amorphous SiO2 with 4.1 OH per nm², reaction O-H* + Ru(EtCp)(dmpd) → O-Ru(EtCp)* + Hdmpd (Ru(EtCp)(dmpd) = (2,4-dimethylpentadienyl)(ethylcyclopentadienyl)ruthenium) at a full inhibitor layer of butylphosphonic acid (bound by BuPO3H2 + OH* → PC4H10O3* + H2O; 3.4 per nm²), 1.45 nm² cell, gas at 10 Pa / transition-state theory on ωB97M-V//r²SCAN+rVV10 (remark: not checked against measurements; from a constrained structure, not a true saddle; one patch of a glass that a learned potential made; the slab has a lower form; with estimated vibrations) / log10 of the rate constant of the reaction from the adsorbed state in s⁻¹ (250 °C) -19.0
bare Ru(0001), reaction Ru(tmm)(CO)3 → C7H5O3Ru* + H* (by C-H scission; Ru(tmm)(CO)3 = tricarbonyl(trimethylenemethane)ruthenium) at a full inhibitor layer of benzenethiol (bound by PhSH → C6H5* + S* + ½ H2; 1.9 per nm²), 1.57 nm² cell, gas at 10 Pa / transition-state theory on optB88-vdW//r²SCAN+rVV10 (remark: not checked against measurements; the inhibitors move aside, over an unknown barrier; with estimated vibrations) / log10 of the rate constant of the reaction from the adsorbed state in s⁻¹ (250 °C) -3.0
amorphous Si3N4 with 4.3 NH2 and 4.3 NH per nm², reaction [C5H7O2]* + MoCp2H2 → H* + [C5H7O2]MoH(C5H5)2 (MoCp2H2 = bis(cyclopentadienyl)dihydridomolybdenum) at a full inhibitor layer of acetylacetone (enol) (bound by Hacac + NH2* → C5H7O2* + NH3; 3.4 per nm²), less one molecule per cell,, 1.16 nm² cell, gas at 10 Pa / transition-state theory on rev-vdW-DF2//r²SCAN+rVV10 (remark: not checked against measurements; a higher saddle may lie on the way; a spectator ligand has slipped on or left its metal; an unconfirmed saddle; its edge-sharing tetrahedra may be unusually reactive; one patch of a glass that a learned potential made; the slab has a lower form; with estimated vibrations) / log10 of the rate constant of the reaction from the adsorbed state in s⁻¹ (250 °C) -32.1
bare W(110) slab, reaction Mo(MeCp)(CO)2(NO) → Mo(MeCp)(CO)(NO)* + CO* (Mo(MeCp)(CO)2(NO) = dicarbonyl(methylcyclopentadienyl)(nitrosyl)molybdenum) at a full inhibitor layer of acetic acid (bound by AcOH → C2H3O2* + ½ H2; 7.4 per nm²), less one molecule per cell,, 1.48 nm² periodic slab, gas held at 10 Pa / transition-state theory on optB88-vdW//r²SCAN+rVV10 (remark: not checked against measurements; from a constrained structure, not a true saddle; other bonds change too; the inhibitors move aside, over an unknown barrier; the top may be a constrained point on the way into the layer; with estimated vibrations) / log10 of the rate constant of the reaction from the adsorbed state in s⁻¹ (250 °C) -17.5
amorphous Al₂O₃ surface bearing 7.2 OH groups per nm², reaction O-H* + Ru(tmm)(CO)3 → O-Ru(CO)3(tmm·H)* (Ru(tmm)(CO)3 = tricarbonyl(trimethylenemethane)ruthenium) at a full inhibitor layer of ethanol (bound by EtOH + OH* → C2H5O* + H2O; 5.4 per nm²), 1.11 nm² periodic slab, gas held at 10 Pa / transition-state theory on optB88-vdW//r²SCAN+rVV10 (remark: not checked against measurements; from a constrained structure, not a true saddle; one patch of a glass that a learned potential made; the slab has a lower form; with estimated vibrations) / log10 of the rate constant of the reaction from the adsorbed state in s⁻¹ (250 °C) -32.2
amorphous HfO₂ surface bearing 6.7 OH groups per nm², reaction OH* + imidazole → N2C3H3* + H2O, 1.19 nm² periodic slab, gas held at 10 Pa / transition-state theory on optB88-vdW//r²SCAN+rVV10 (remark: r2SCAN+rVV10 missed its lab check on sticking probabilities; one patch of a glass that a learned potential made; with estimated vibrations) / log10 of the rate constant of the reaction from the adsorbed state in s⁻¹ (250 °C) 6.5